Calculated properties

Formula & Symmetry & Theory & Result \\
\hline
CrCo$_5$Al$_6$ & Cmmm, No. 65 & DFT (r2SCAN) & mean Bader basin volume (Cr) 14.5 Å³; mean Bader basin volume (Co) 18.6 Å³; mean Bader basin volume (Al) 5.8 Å³ \\
CrGeTe$_6$ & C2/m, No. 12 & r²SCAN+rVV10 & calculated band gap with spin-orbit coupling 0.00 eV \\
LiAg$_2$YBr$_6$ & R-3, No. 148 & r²SCAN+rVV10 & field gradient Vzz (Y) -0.78 ×10²¹ V/m²; field gradient's asymmetry (Y) 0.00; field gradient Vzz (Br) -5.65 ×10²¹ V/m²; field gradient's asymmetry (Br) 0.84; quadrupole coupling size (Br) 42.2 MHz; highest NQR line (Br) 23.4 MHz \\
Yb$_2$Cu(SO$_4$)$_2$(TeO$_3$)$_2$ & P-1, No. 2 & r²SCAN+U & formation energy -2.0 eV per atom \\